Mg3TiCo4Ge4 in Pm / a learned potential, on a structure that the potential relaxed and DFT didn't / volume by a learned potential, on a structure that it relaxed and DFT didn't 14.51 Å³ per atom / formation energy by a learned potential, on a structure that it relaxed and DFT didn't -0.339 eV per atom / energy above rivals by a learned potential, on a structure that it relaxed and DFT didn't 39 meV per atom
Be$_{2}$AlNbN$_{4}$ in No. 82 / a learned potential, on a structure that the potential relaxed and DFT didn't / volume by a learned potential, on a structure that it relaxed and DFT didn't 9.78 Å³ per atom / formation energy by a learned potential, on a structure that it relaxed and DFT didn't -1.084 eV per atom / energy above rivals by a learned potential, on a structure that it relaxed and DFT didn't 164 meV per atom
FeTcO3 in R3c / a learned potential, on a structure that the potential relaxed and DFT didn't / volume by a learned potential, on a structure that it relaxed and DFT didn't 10.54 Å³ per atom / formation energy by a learned potential, on a structure that it relaxed and DFT didn't -1.460 eV per atom / energy above rivals by a learned potential, on a structure that it relaxed and DFT didn't 111 meV per atom
Be$_{5}$GeO$_{4}$N$_{2}$ in No. 115 / a learned potential, on a structure that the potential relaxed and DFT didn't / volume by a learned potential, on a structure that it relaxed and DFT didn't 7.61 Å³ per atom / formation energy by a learned potential, on a structure that it relaxed and DFT didn't -2.291 eV per atom / energy above rivals by a learned potential, on a structure that it relaxed and DFT didn't 67 meV per atom
BaLa$_{2}$O$_{4}$ in No. 63 / a learned potential, on a structure that the potential relaxed and DFT didn't / volume by a learned potential, on a structure that it relaxed and DFT didn't 18.13 Å³ per atom / formation energy by a learned potential, on a structure that it relaxed and DFT didn't -3.468 eV per atom / energy above rivals by a learned potential, on a structure that it relaxed and DFT didn't 44 meV per atom
MgRu$_{2}$Ge in No. 225 / a learned potential, on a structure that the potential relaxed and DFT didn't / volume by a learned potential, on a structure that it relaxed and DFT didn't 13.71 Å³ per atom / formation energy by a learned potential, on a structure that it relaxed and DFT didn't -0.187 eV per atom / energy above rivals by a learned potential, on a structure that it relaxed and DFT didn't 73 meV per atom
Sr$_{2}$Fe$_{3}$O$_{4}$Cl$_{2}$ in No. 139 / a learned potential, on a structure that the potential relaxed and DFT didn't / volume by a learned potential, on a structure that it relaxed and DFT didn't 17.99 Å³ per atom / formation energy by a learned potential, on a structure that it relaxed and DFT didn't -2.106 eV per atom / energy above rivals by a learned potential, on a structure that it relaxed and DFT didn't 116 meV per atom
Ti4FeC3 in P3m1 / a learned potential, on a structure that the potential relaxed and DFT didn't / volume by a learned potential, on a structure that it relaxed and DFT didn't 11.25 Å³ per atom / formation energy by a learned potential, on a structure that it relaxed and DFT didn't -0.633 eV per atom / energy above rivals by a learned potential, on a structure that it relaxed and DFT didn't 141 meV per atom